- wurtzite gallium nitride [P6_3mc, #186], Li_i-Li_Ga, q = 0, S = 1/2, approximate Cs symmetry: DFT-HSE06 total spin population on the Ga atoms -0.02 electrons, total spin population on the Li atoms 0.03 electrons, total spin population on the N atoms 0.99 electrons
- zinc-blende GaP [F-43m], S on P's site next to a vacancy of Ga, charge 0, spin 1, about C3v symmetry: DFT-HSE06 total spin population on the Ga atoms 0.16 electrons, total spin population on the P atoms 1.83 electrons, total spin population on the S atoms 0.01 electrons
- monoclinic gallium oxide, V_O-Li_Ga, +1 charge state, total spin 1/2, 4-coordinate Ga site (average Ga–O distance 1.84 Å) and 3-coordinate O site (average O–Ga distance 1.91 Å), approximate point group C1: DD-PBE0 on HSE06 geometries total spin population on the Ga atoms -0.02 electrons, total spin population on the Li atoms 0.00 electrons, total spin population on the O atoms 1.02 electrons